Calculated properties

With HSE06, we obtain for Bi2GeTe4 (space group R3m) (remark: without spin-orbit coupling) a calculated VBM–CBM gap of 0.6 eV. Experimentally, Bi2GeTe4 (R-3m) has a band gap of 0.18 eV.

With r²SCAN, we obtain for Gd2AsO5 (space group P4/n) (remark: the magnetic order is undecided) a net spin moment of 0.0 μB per atom.

With r2SCAN+rVV10, we obtain for In2HgCu2S5 (space group Cm) a cell volume per atom of 22 Å³/atom.

With RPBE, we obtain for In2AuNi (space group Fm-3m) (remark: on (111)) a DFT-RPBE potential of zero charge (pzc) of -0.45 V and a Cdl (RPBE) of 16.1 μF/cm².

With r²SCAN, we obtain for a (1 0 7) slab of Ti2La3N6 (space group I4/mmm) a γ_surf of 1.1 J m-2.

With r²SCAN, we obtain for CuY3O6 (space group P-1) an equilibrium crystal shape (ECS) elongation of 1.1, a degree of flatness of the equilibrium particle shape of 1.2, an area fraction of the dominant facet family in the Wulff shape of 34 %, a weighted surface energy of the Wulff shape of 1.17 J m-2, a formation energy at a particle size of 5 nm of -2.940 eV per atom and a sphericity of the equilibrium crystal shape of 0.87.

With r2SCAN+rVV10, we obtain for a neutral vacancy on the Ge sublattice in K2GeTe5 (space group I4/mcm) (under germanium-rich conditions) a ΔEf of 1.6 eV.

With r²SCAN, we obtain for a (2 1 1) slab of Co7Mn (space group Im-3m) a γ_surf of 2.6 J m-2.

With derived from HSE06, and from the study of doping limits (r2SCAN, against HSE06's band edges), we obtain for Mg2HgSe3 (space group Cmc21) a Fermi energy range ΔEF between the two doping limits of 2.01 eV.

With r²SCAN, we obtain for Ni12BaB6 (space group R-3m) a compression modulus of 173 GPa.

Calculations on Zn3AuPa2 (space group Fmmm) with r²SCAN yield a cell volume per atom of 19 Å³/atom.

With G₀W₀@r2SCAN, we obtain for Nd2TeS2 (space group P-3m1) (start: r²SCAN) (remark: 4f levels left out) a minimum over k of Ec(k) − Ev(k) in r2SCAN-based G0W0 of 3.34 eV and an Eg,dir − Eg (G0W0 on r2SCAN) of 0.43 eV.

Calculations on PrPdIn (space group P-62m) with r²SCAN yield a crystal density of 8.51 g/cm³, an energy relative to competing phases of -47 meV/atom and a density of states at the Fermi level of 0.87 per eV per atom.

Calculations on CaNiGe2 (space group Cmcm) with r²SCAN yield an average energy of a set of vacancies of 1.39 eV.

Calculations on a (0 1 0) slab of Ta4HfBa3O15 (space group Pc) with r2SCAN+rVV10 (remark: a learned potential puts a cut that couldn't be used 0.12 J/m² lower) yield an electron affinity (semilocal DFT) of 3.20 eV and a semi-local DFT ionization potential (IP) of 6.07 eV.

With r²SCAN, we obtain for Fe2CoB2 (space group Cmmm) a net spin moment of 1.3 μB per atom.

Calculations on AlAgSeS (space group Cc) with G₀W₀@r2SCAN (with r2SCAN's spin-orbit coupling added) yield a calculated minimum direct gap minus fundamental gap from G0W0 with spin-orbit coupling of 0.00 eV.

With r2SCAN+rVV10, we obtain for Ge3Se4 (space group C2/m) a crystal density of 5.59 g/cm³, an energy relative to competing phases of 105 meV/atom, an atomization energy per atom of 3.44 eV per atom and a density of states at the Fermi level of 0.32 per eV per atom.

Calculations on IrLa2Ge (space group P2_1/m) with r²SCAN yield an E_form of -0.9 eV per atom.

Calculations on Ca3TeO6 (space group R-3) with r²SCAN yield a crystal density of 4.06 g/cm³, an energy relative to competing phases of -75 meV/atom and an atomization energy per atom of 5.18 eV per atom.

With r²SCAN, we obtain for Ru5Ir3 (space group Pmm2) a compression modulus of 356 GPa.

With r2SCAN+U, we obtain for brunogeierite (iron(II) orthogermanate) a calculated hydrostatic band-gap deformation potential (∂Eg/∂ ln V) of -2.85 eV, a hydrostatic pressure coefficient of Eg of 15.3 meV per GPa, a calculated derivative of the smallest direct bandgap with respect to ln V of -2.89 eV and a magnetic moment increase Δμ/μ under 1% tensile volumetric strain of 0.06 %.

With the study of a defect (r2SCAN+rVV10, against HSE06's band edges), we obtain for Ga in an interstitial position in TeSe (space group P1) a mid-gap defect formation energy in the most favourable chemical-potential limit of 2.37 eV and a ΔEf of the interstitial (EF at mid-gap, μ of the pure element) of 0.61 eV.

With r2SCANh, we obtain for HgZn8Fe3P8O32 (space group P-1) a calculated VBM–CBM gap of 2.2 eV.